Computed values

tetragonal K2MgH4 in I4/mmm by r2SCAN meta-GGA -> ε_s 7.2
tetragonal Sr3ZnON2 in P4/mmm by r2SCAN meta-GGA -> ε_s 17.4
orthorhombic chromium trioxide in Ama2 by r2SCAN and r2SCAN+rVV10 -> ε_s 6.4
BaMo2(P2O7)2 in C2/c by r2SCAN+U and HSE06 -> ε_s 9.4
β-zinc metaphosphate by r2SCAN meta-GGA -> ε_s 6.2
tetragonal tribarium silicate in I4/mcm by r2SCAN meta-GGA -> ε_s 22.9
triclinic BaMn2(P2O7)2 in P-1 by r2SCAN+U and HSE06 -> ε_s 7.4
cubic Ga4As3P in P-43m by r2SCAN meta-GGA -> ε_s 12.9
triclinic CoInF6 in P-1 by r2SCAN+U and HSE06 -> ε_s 7.0
orthorhombic RbTbCdTe3 in Cmcm by r2SCAN and r2SCAN+rVV10 -> ε_s 12.3
SrSiAs2 in I-42d by r2SCAN and r2SCAN+rVV10 -> ε_s 16.6
monoclinic Nd3Si2O8Cl in C2/c by r2SCAN meta-GGA -> ε_s 12.3
AgAu2O4 in I41/a by r2SCAN and HSE06 -> ε_s 12.2
cubic LaCu3Co4O12 in Im-3 by r2SCAN+U -> ε_s 13.7
orthorhombic Ca3Ga2P4 in Pnnm by r2SCAN meta-GGA -> ε_s 16.4
monoclinic molybdenum dibromide dioxide in Cc by r2SCAN and r2SCAN+rVV10 -> ε_s 7.4
trigonal CoGeTeO6 in P-31c by r2SCAN+U and HSE06 -> ε_s 10.2
tetragonal MgZnTe2 in P-4m2 by r2SCAN and r2SCAN+rVV10 -> ε_s 8.8
trigonal MnSnTeO6 in P321 by r2SCAN+U and HSE06 -> ε_s 10.8
triclinic FeGe4P4 in P1 by r2SCAN meta-GGA -> ε_s 20.1
cubic V2SiO4 in Fd-3m by r2SCAN+U and HSE06 -> ε_s 7.8
gillespite-type CaCrSi4O10 by r2SCAN+U and HSE06 -> ε_s 5.9
tetragonal barium trisulfide in P-421m by r2SCAN and r2SCAN+rVV10 -> ε_s 11.1
La2Si2O7 in P1 by r2SCAN meta-GGA -> ε_s 13.3
rhombohedral LuCuO2 in R-3m by r2SCAN meta-GGA -> ε_s 10.5
tetragonal Ba2InMoO6 in I4/mmm by r2SCAN+U and HSE06 -> ε_s 26.4
trigonal YCuTe2 in P3m1 by r2SCAN and r2SCAN+rVV10 -> ε_s 16.6
tetragonal Al2CTe in I-42d by r2SCAN meta-GGA -> ε_s 12.8
monoclinic Ag2SiSe3 in Cc by r2SCAN and r2SCAN+rVV10 -> ε_s 10.5
monoclinic Cs2SnSe3 in C2/m by r2SCAN and r2SCAN+rVV10 -> ε_s 7.4
hexagonal RbYTe2 in P63/mmc by r2SCAN and r2SCAN+rVV10 -> ε_s 11.1
Ba7MnFe6F34 in C2/m by r2SCAN+U and HSE06 -> ε_s 11.2